Calculated properties

Ni3Pt [C2/m, no. 12] | r2SCAN meta-GGA | nearest neighbours (Ni–Ni): 2.48 Å | nearest neighbours (Ni–Pt): 2.56 Å